- Ca2Pt3PdSi4 in C222, No. 21, neutral palladium on the calcium site (Pd_Ca), 30 atoms/cell: r2SCAN+SOC near-Fermi-level density of states (DOS, window half-width ≈ 0.4 eV) 0.404 states/eV per atom
- CaGeTe2 in R-3m, No. 166, antimony-for-tellurium substitution (Sb_Te), 1-in-14 replacement: AM05 (remark: doubtful: it includes the strain energy of another functional's geometry) substitutional energy 1.59 eV
- FePt4Pd in P4/mmm, No. 123, (101) face, 10.6 Å thick: DFT-r2SCAN (remark: doubtful: it includes the strain energy of another functional's geometry) surface formation energy 1.91 J/m^2
- Zr2PtGe2 in C2/m, No. 12: PET-MAD-S 1.6 (machine-learned potential) V/N 18.2 Å³ per atom
- IrNi in I4_1/amd, No. 141, (001) face, 9.3 Å thick: DFT-r2SCAN surface formation energy 3.15 J/m^2
- HfAu2Al in P6_3/mmc, No. 194, (10-10) face, 11.4 Å thick: BEEF-vdW (remark: doubtful) near-Fermi-level density of states (DOS, window half-width ≈ 0.2 eV) 0.505 states/eV per atom
- BaYAg2 in P4/mmm, (110) surface, 5.3 Å film: DFT-PBEsol computed energy gap 0.00 eV
- Ba2IrPt3Ge4 in P-4m2, neutral Pt interstitial, 30-atom cell: DFT-HSE06 near-Fermi-level density of states (DOS, window half-width ≈ 0.4 eV) 0.364 states/eV per atom